| Formula | Space group | System | Functional | Remark | γ_surf [J/m²] |
|---|---|---|---|---|---|
| Mn6Rh5Pd intermetallic | Cmmm | (010)-oriented surface, 6.4 Å thick layer | r²SCAN | - | 2.05 |
| gadolinium iron boride (GdFe2B2) | I4/mmm | (100)-oriented surface, 3.6 Å thick layer | HISS | doubtful: it includes the strain energy of another functional's geometry | 1.24 |
| MoNi3 | Pmmn | (001) surface, 8.8 Å film | PET-OMat-S (machine-learned potential) | - | 2.74 |
| (10-10) Ti6N2O surface | P-31m | 17.8 Å thick layer | HSE | doubtful: it includes the strain energy of another functional's geometry | 2.83 |
| Rh5Al intermetallic | Cmmm | (100)-oriented surface, 11.3 Å thick layer | HSE | doubtful: it includes the strain energy of another functional's geometry | 2.47 |
| MoPt3Ni3 | P63/m | (0001) surface, 6.4 Å film | r²SCAN | - | 1.91 |
| strontium aluminum arsenide (SrAl2As2) | P63/mmc | (11-20)-oriented surface, 6.0 Å thick layer | DFT-LDA | doubtful: it includes the strain energy of another functional's geometry | 0.92 |
| CoPt2 intermetallic | I4/mmm | (110)-oriented surface, 9.6 Å thick layer | HSE03 | doubtful: it includes the strain energy of another functional's geometry | 1.97 |